With LDA, we obtain for hexagonal InFeO₃ (P6₃/mmc) ([0001], [112̄0] shear strain component = +3.6%) a mean distance to the nearest neighbour of 1.936 Å, a shortest distance from O to its first shell of neighbours of 1.880 Å and a longest distance from O to its first shell of neighbours of 1.891 Å. With PBE, we obtain for tetragonal ordered Mg₀.₅Zn₀.₅Se (P4/mmm) ([110], [001] shear strain component = +4.5%) a mean distance to the nearest neighbour of 2.721 Å, a shortest distance from Zn to its first shell of neighbours of 2.721 Å and a longest distance from Zn to its first shell of neighbours of 2.724 Å. With PBE, we obtain for orthorhombic Ba₂BiTaO₆ (Pmm2) (biaxially strained by +4.5% in the (100) plane, cell otherwise fixed) a mean distance to the nearest neighbour of 2.146 Å, a shortest distance from Bi to its first shell of neighbours of 2.183 Å and a longest distance from Bi to its first shell of neighbours of 2.585 Å. Calculations on hexagonal Sc₂H₃P₃O₉ (P6₃/m) (biaxially strained by +3.6% in the (0001) plane, cell otherwise fixed) with PBE yield a mean distance to the nearest neighbour of 1.553 Å, a shortest distance from O to its first shell of neighbours of 1.533 Å and a longest distance from O to its first shell of neighbours of 1.559 Å.